Computed values

## freestanding (001)-oriented ZrO2 thin film 6 cation layers thick, cut from the ferroelectric orthorhombic Pca2_1 phase, polar axis c, 1×2 cell, with 2 × (OH⁻ added on the positive face and H⁺ added on the negative face), doped with 1 Sn for Zr per 53 Å² cell, dopants in the outermost cation layer at the polarization's positive face
r2SCAN on r2SCAN+rVV10 geometries results
remark: not checked against measurements
solution energy (taking up rutile SnO2 and giving off monoclinic ZrO2): -0.060 eV per Sn